Computed values

We ran PBE on a (1 0 0)-oriented molybdenum diphosphide surface (C2/m, No. 12) (14.7 Å thick) (remark: doubtful: it includes the strain energy of another functional's geometry) and found that its surface energy σ is 1.45 J/m2.
We ran r2SCAN+D3(BJ) on a (0 1 0)-oriented ordered CdSe0.25Te0.75 surface (Cm, No. 8) (11.5 Å thick) (remark: doubtful: it includes the strain energy of another functional's geometry) and found that its surface energy σ is 0.34 J/m2.
We ran LDA on a (0 1 0)-oriented InGa5As6 surface (Cm, No. 8) (18.6 Å thick) (remark: doubtful: it includes the strain energy of another functional's geometry) and found that its surface energy σ is 0.76 J/m2.
We ran LDA on a (1 0 0)-oriented low-temperature Ni3Sn2 surface (14.1 Å thick) (remark: doubtful: it includes the strain energy of another functional's geometry) and found that its surface energy σ is 1.74 J/m2.
We ran LDA on a (0 1 0)-oriented VW3 surface (Cmmm, No. 65) (4.4 Å thick) (remark: doubtful: it includes the strain energy of another functional's geometry) and found that its surface energy σ is 3.67 J/m2.
We ran PBEsol on a (10-10)-oriented tungsten mononitride surface (P63mc, No. 186) (5.0 Å thick) and found that its surface energy σ is 1.40 J/m2.
We ran PET-OMAD-S (machine-learned potential) on a (0 0 1)-oriented B32 NaIn surface (9.3 Å thick) and found that its surface energy σ is 0.47 J/m2.
We ran MACE-MPA-0 (machine-learned potential) on the (010) surface of W2Mo (Cmmm) (4.8 Å film) and found that its surface energy σ is 3.73 J/m2.
When the (11-20) surface of CuPt-ordered InGaP2 (R3m) (4.0 Å film) is calculated with r2SCAN (remark: doubtful: it includes the strain energy of another functional's geometry), the surface energy σ is 0.60 J/m2.
We ran PBEsol on a (1 0 0)-oriented Ba3LaAs2 surface (Immm, No. 71) (4.7 Å thick) and found that its surface energy σ is 0.40 J/m2.
We ran SCAN on a (11-20)-oriented aluminum nitride surface (9.4 Å thick) (remark: doubtful: it includes the strain energy of another functional's geometry) and found that its surface energy σ is 2.54 J/m2.
We ran rev-vdW-DF2 on a (1 0 0)-oriented beta-strontium disilicide surface (I41/amd, No. 141) (6.6 Å thick) (remark: doubtful: it includes the strain energy of another functional's geometry) and found that its surface energy σ is 0.99 J/m2.